Fe1 O3 Pt1 (R-3) | CHGNet 0.3.0 (machine-learned potential) (remark: not the ground state) | shear modulus (Hill average): 49.36 GPa | Young's modulus (Hill average): 134.3 GPa | Poisson's ratio (Hill average): 0.360 | longitudinal speed of sound in a polycrystal: 5.085 km/s | transverse speed of sound in a polycrystal: 2.375 km/s | elastic Debye temperature: 354.3 K
Bi1 Cs1 H1 In1 (P3m1) | DFT (PBEsol) | shear modulus (Hill average): 11.17 GPa | Young's modulus (Hill average): 28.30 GPa | elastic constant C11: 49.20 GPa | elastic constant C12: 18.05 GPa | elastic constant C13: 11.16 GPa | elastic constant C33: 21.25 GPa